Computed values

According to DFT (r2SCAN), a neutral Ga-on-Al antisite (site 5 of 5) in Ga2Al5PAs6 (space group Cm) (28-atom cell, from the pure elements) has a formation energy E_f of 0.4 eV.
At the DFT-PBEsol level, a neutral Zn-site vacancy (V_Zn) (site 2 of 5) in MgZn5Se2Te4 (space group P3m1) (36-atom cell, chemical potentials of the pure elements) shows a formation energy E_f of 2.0 eV.
At the PET-OMat-S (machine-learned potential) level, a neutral Cs-site vacancy (V_Cs) (next to 6 F) in Cs4HF3 (space group Pm-3m) (32-atom cell, chemical potentials of the pure elements) shows a formation energy E_f of 2.4 eV.
At the SCAN level, a neutral Mg-site vacancy (V_Mg) in ordered MgIn0.5Al1.5O4 (space group C2/m) (28-atom cell, chemical potentials of the pure elements) (remark: doubtful: it includes the strain energy of another functional's geometry) shows a formation energy E_f of 8.8 eV.
At the BLYP+D3(BJ) level, a neutral O vacancy (next to 2 In and 1 Tl) in K2TlInO4 (space group P2/m) (32-atom cell, from the pure elements) (remark: doubtful: it includes the strain energy of another functional's geometry) shows a formation energy E_f of 3.6 eV.
At the DFT (LDA) level, neutral antisite Bi on the As sublattice (Bi_As) in Ca2BiAs (space group P4/mmm) (32-atom cell, chemical potentials of the pure elements) (remark: doubtful: it includes the strain energy of another functional's geometry) shows a formation energy E_f of 0.5 eV.
At the DFT (LDA) level, neutral antisite Cu on the Ge sublattice (Cu_Ge) in Cu2CdGeSe4 (space group Pc) (32-atom cell, chemical potentials of the pure elements) (remark: doubtful: it includes the strain energy of another functional's geometry) shows a formation energy E_f of 1.0 eV.
At the DFT (r2SCAN) level, neutral antisite La on the Pt sublattice (La_Pt) (site 1 of 2) in La5Pt2Sn (space group Fmmm) (32-atom cell, chemical potentials of the pure elements) shows a formation energy E_f of 3.6 eV.
At the hybrid DFT (HSE06) level, a neutral Hf-site vacancy (V_Hf) (site 2 of 2) in Hf2WIrO8 (space group Cmm2) (24-atom cell, chemical potentials of the pure elements) (remark: doubtful: it includes the strain energy of another functional's geometry) shows a formation energy E_f of 8.6 eV.
According to hybrid DFT (HSE06), a neutral Ni-site vacancy (V_Ni) (site 5 of 7) in Cr2Ni13 (space group P-1) (30-atom supercell, Ni-rich conditions) (remark: doubtful: it includes the strain energy of another functional's geometry) has a formation energy E_f of -9.7 eV.
At the DFT-PBEsol level, a neutral Sb vacancy in Ba3NiSb2O9 (space group P-3m1) (30-atom cell, from the pure elements) (remark: doubtful) shows a formation energy E_f of 6.9 eV.
According to DFT (r2SCAN), a neutral C interstitial in RhPd3 (space group Pm-3m) (32-atom cell, Pd-rich) (remark: doubtful) has a formation energy E_f of 0.4 eV.
According to optB88-vdW, a neutral Cu-site vacancy (V_Cu) (next to 4 Au and 8 Cu) in AuCu4 (space group Immm) (35-atom supercell, Cu-rich conditions) (remark: doubtful: it includes the strain energy of another functional's geometry) has a formation energy E_f of 0.5 eV.
According to DFT-PBEsol, a neutral Ca vacancy in CaLaZn (space group I4mm) (27-atom cell, from the pure elements) has a formation energy E_f of 1.9 eV.
At the DFT (r2SCAN) level, a neutral Te-on-Cd antisite (next to 4 Se) in CdHgSeTe (space group P3m1) (32-atom cell, from the pure elements) shows a formation energy E_f of 2.5 eV.
At the DFT-PBEsol level, a neutral O interstitial (O_i) in LaIrSbO6 (space group P312) (27-atom cell, chemical potentials of the pure elements) shows a formation energy E_f of 1.0 eV.